{"formula": "interstitial O atom in the vicinity of the a-ZrO2/a-Al2O3 interface", "case": "d = 5.1 Å from interface 2 into a-Al2O3, bonding: 2 O (q = +2), 3 Al (q = -2)", "xc": "hybrid DFT (HSE06)", "remark": "one site in one model; a metastable level; the defect moves or rebonds away from this site; not converged with the cell's size; this method missed its lab check", "Et − Ev (-1/-2), a-ZrO2 [eV]": 1.64, "energy from the -1/-2 transition level up to the amorphous ZrO2 CBM [eV]": 3.42, "Et − Ev (-1/-2), a-Al2O3 [eV]": 1.34, "energy from the -1/-2 transition level up to the amorphous Al2O3 CBM [eV]": 4.10}